We ran r2SCAN meta-GGA on a Zn atom (bonded to 4 O at 1.91 to 2.14 Å) in amorphous phase of InGaZnO4 (270 K/ps quench) (non-defective cell, melt-quench realization 2) (remark: such values missed their lab check; a learned potential made the glass; the sign means little, as η is near 1) and found that its ⁶⁷Zn NQCC (C_Q) is 25.8 MHz and its electric-field-gradient (EFG) asymmetry η is 0.93.